[PBEsol] Al4Ni5Ti3 (space group Pmm2): atomic volume = 13.0 Å³/atom